First-principles data

* Ba4SrSn3O12 [Im-3m], neutral O vacancy (next to 1 Sn), 40-atom cell, from the pure elements: HSE06 (remark: doubtful: it includes the strain energy of another functional's geometry) defect formation enthalpy ΔH_f -1.9 eV
* BaSnNb2O8 [P-1], neutral O vacancy (site 2 of 3), 36-atom cell, from the pure elements: r²SCAN defect formation enthalpy ΔH_f 5.8 eV